First-principles data

1. triclinic AlAs7In6 [P1], neutral V_As (site 5 of 7), 28-atom supercell, elemental reference states: AM05 (remark: doubtful: it includes the strain energy of another functional's geometry) E_form 2.39 eV
2. BeGeAs2 [R3m], (11-20) surface, 7.7 Å film: RPBE EA 4.57 eV
3. monoclinic Co4NiPt2(100) slab [C2/m], d_slab = 12.7 Å: EAM (force field) surface energy per unit area 2.43 J m⁻²
4. monoclinic Al6MoTi [C2/m]: EAM (force field) (remark: doubtful: it relaxed to a cell whose proportions differ from the given one's by over 8%) lowest optical-branch frequency at the BZ center (negative for an imaginary mode) 76.01 cm⁻¹
5. rhombohedral ordered Mg0.125Cd0.375Zn0.5O [R-3m]: DFT-PBEsol enthalpy of formation -1.39 eV atom⁻¹
6. Hf2Ge [I4/mcm], neutral O interstitial, 24-atom cell: DFT-PBEsol maximum host-atom displacement Δr_max 0.100 angstrom
7. 2H-Br2La: DFT-PBEsol density of states N(E) averaged over approximately EF ± 0.2 eV 1.451 states/eV per atom
8. trigonal HfN6W5 [P-31m], neutral V_W (site 1 of 3), 36 atoms/cell: DFT-PBE mean outward relaxation of the nearest neighbours around the defect 0.079 angstrom, maximum host-atom displacement Δr_max 0.296 angstrom
9. AlCu, (11-20) thin film, t ≈ 10 Å, outermost Al atoms replaced with In: DFT-PBEsol calculated Eg 0.00 eV
10. BaF8PbSn2, neutral V_F (site 4 of 4) in a sheet, 24 atoms/cell: MS2 (remark: doubtful) E_vac − E_VBM 3.77 eV
11. orthorhombic HfO4W(010) slab [Cmmm], d_slab = 13.9 Å: MACE-MPA-0 (machine-learned potential) surface energy per unit area 0.96 J m⁻²
12. tetragonal Cu3Li [I4/mmm], neutral V_Li, 32 atoms/cell: DFT-PBEsol (remark: doubtful) density of states N(E) averaged over approximately EF ± 0.4 eV 0.316 states/eV per atom
13. WMoSe4 [Pmmn], sheet, 5 layers: DFT-PBE E_vac − E_VBM 4.90 eV
14. trigonal B6NP5 [P31m]: DFT-PBEsol directionally averaged hole effective mass (harmonic mean) 0.385 m₀
15. triclinic Cd8S3Se5Te4Zn4 [P1]: PET-MAD-S 1.6 (machine-learned potential) enthalpy of formation -0.72 eV atom⁻¹
16. monoclinic GeSi5W3(001) slab [C2], d_slab = 19.9 Å: DFT (LDA) work function φ 4.61 eV
17. scotlandite (O3PbS), (010) surface plane, d_slab = 10.6 Å: PET-OMat-S (machine-learned potential) surface energy per unit area 0.30 J m⁻²
18. monoclinic ordered Mg0.5Cd0.5ZnSiO4 [C2/m]: DFT-PBEsol atomic volume 10.2 Å³/atom
19. GeMgO3 ilmenite(11-20) slab, d_slab = 9.9 Å: DFT (LDA) EA 4.64 eV
20. triclinic AlN3ScY [P1], neutral V_Y (site 2 of 2), 24 atoms/cell: DFT (r2SCAN) net spin magnetisation per cell 2.905 μ_B
21. BaSnS2 [P21/c]: DFT (r2SCAN) mean nearest-neighbour (NN) distance of tin for a coordination number of 3 2.580 angstrom
22. orthorhombic GeSi2(010) slab [Imm2], H-terminated 11.8 Å slab: DFT (r2SCAN) calculated lowest direct bandgap 1.218 eV
23. Ga2AsSb [P3m1], neutral Cu interstitial, 36-atom cell, from the pure elements: PET-OMat-S (machine-learned potential) E_form 1.03 eV
24. CuTaS3 [Pnma], Nb substituting for Ta, 1 in 8: DFT-PBEsol substitution energy E_sub 0.07 eV